Simulation summary

(11-20)-oriented Ga4AlP4As surface (R3m), film 7.8 angstroms in thickness by WC => EA 4.16 eV